DFT results

the reaction NH3* → NH2* + H* on Mo(321) precovered with 3.0 (CH3)3CN per nm², 1.67 nm² cell by harmonic transition-state theory on RPBE//rev-vdW-DF2 (remark: the layer has a lower arrangement that the search missed; counts from the reactant's rearranged layer; the top may be too high, as its layer is in a higher form than the reactant's; the search may have missed a lower arrangement of the layer; any barrier to entering the layer is left out) -> log10 of the probability of reaction per impinging gas molecule at 300 °C, provided the layer does not block it -10.3
the reaction chd* → cyclo[CH2CHCHCHCHCH]* + H* on Ru(0001) precovered with 2.0 CH2CHCHCH2 per nm², 1.02 nm² cell, chd: 1,3-cyclohexadiene by harmonic transition-state theory on optB88-vdW//rev-vdW-DF2 (remark: the same calculation in rev-vdW-DF2 missed its lab check on clean surfaces' barriers; the barrier may be too high, as the path starts above the reactants' lowest state; any barrier to entering the layer is left out; may be too fast, as any rise to the separated fragments isn't counted) -> log10 of the probability of reaction per impinging gas molecule at 300 °C, provided the layer does not block it 0.0
the reaction Ir(CH2CHCH2)(CO)3* → Ir(CH2CCH2)(CO)3* + H* on Ir(211) precovered with 7.7 O per nm², 1.82 nm² cell by harmonic transition-state theory on r2SCAN+rVV10//rev-vdW-DF2 (remark: the same calculation in rev-vdW-DF2 missed its lab check on clean surfaces' barriers; the barrier may be too high, as the path starts above the reactants' lowest state; may be too fast, as any rise to the separated fragments isn't counted) -> log10 of the probability of reaction per impinging gas molecule at 300 °C, provided the layer does not block it 0.0
surface reaction NbF5_ad → NbF4_ad + F_ad on Si-terminated NbSi2(10-12) in the presence of 7.8 coadsorbed Cl per nm², 1.53 nm² cell by harmonic transition-state theory on RPBE//rev-vdW-DF2 (remark: the layer has a lower arrangement that the search missed; the surface itself rearranges; counts from the reactant's rearranged layer; any barrier to entering the layer is left out; may be too fast, as any rise to the separated fragments isn't counted) -> log10 of the probability of reaction per impinging gas molecule at 300 °C, provided the layer does not block it -16.5
reaction AlClI2* → AlI2* + Cl* on Al/Co-terminated CoAl(110) precovered with 6.6 Cl per nm², 0.91 nm² cell by harmonic transition-state theory on rev-vdW-DF2 (remark: this method missed its lab check on clean surfaces' barriers; the program warned about an electronic state; the layer rearranges into a higher form than its reference, and a lower one may exist; any barrier to entering the layer is left out; no saddle was found on the path; may be too fast, as any rise to the separated fragments isn't counted) -> log10 of the probability of reaction per impinging gas molecule at 300 °C, provided the layer does not block it -1.9
the reaction Al(CH3)2Cl* → Al(CH3)2* + Cl* on Al-terminated θ-CuAl2(001) precovered with 2.2 Me-amd per nm², 1.83 nm² cell, Me-amd: N,N'-dimethylacetamidinate by harmonic transition-state theory on optB88-vdW//rev-vdW-DF2 (remark: the same calculation in rev-vdW-DF2 missed its lab check on clean surfaces' barriers; the layer has a lower arrangement that the search missed; counts from the reactant's rearranged layer; the top may be too high, as its layer is in a higher form than the reactant's; may be too fast, as any rise to the separated fragments isn't counted) -> log10 of the probability of reaction per impinging gas molecule at 300 °C, provided the layer does not block it 0.0
MoSi2(112) surface reaction MoOCl4* → MoOCl3* + Cl* (tetragonal structure, Si-terminated slab, 6.5 at./nm² of preadsorbed Cl), 1.24 nm² cell by harmonic transition-state theory on rev-vdW-DF2 (remark: this method missed its lab check on clean surfaces' barriers; the saddle has no imaginary mode on a rigid slab; the surface itself rearranges; the layer rearranges into a higher form than its reference, and a lower one may exist; may include a further rebuilding of the surface; any barrier to entering the layer is left out; may be too fast, as any rise to the separated fragments isn't counted) -> log10 of the probability of reaction per impinging gas molecule at 300 °C, provided the layer does not block it -2.6
the reaction Rh(EtCp)(chd)* → Rh(cyclo[C(CHCH3)CHCHCHCH])(chd)* + H* on Rh(211) precovered with 7.9 O per nm², 1.78 nm² cell, chd: 1,3-cyclohexadiene by harmonic transition-state theory on rev-vdW-DF2 (remark: this method missed its lab check on clean surfaces' barriers; the layer rearranges into a higher form than its reference, and a lower one may exist; may be too fast, as any rise to the separated fragments isn't counted) -> log10 of the probability of reaction per impinging gas molecule at 300 °C, provided the layer does not block it -0.7